Simulation summary

formula	symmetry	system	functional	calculated widest gap in the density of states around E_F [eV]	calculated HOMO-LUMO gap [eV]
cesium magnesium zinc arsenide CsMg2Zn2As3	P-4m2	barium substituting for cesium, site fraction 1/4	PBEsol	0.720	0.000